DFT results

amorphous InGaZnO4, Ga atom (neighbours O at 1.84, 1.85 and 1.87 Å; H at 1.69 Å; nearest metal Ga at 2.97 Å; 1.69 Å from the defect) at interstitial H (charge -1; as H on metal; nearest metals Ga at 1.7 Å, Zn at 1.7 Å, Ga at 3.0 Å, In at 3.3 Å and Ga at 3.4 Å) / r2SCAN ΔSCF (remark: not checked against measurements; a learned potential made the glass; the structure isn't a minimum in HSE06; usually not the lowest form at this charge; without the cell's charged background, about 0.2 eV higher per unit of positive charge) / core-level Ga 2p binding-energy shift (relative to its element's mean in the defect-free film) -0.22 eV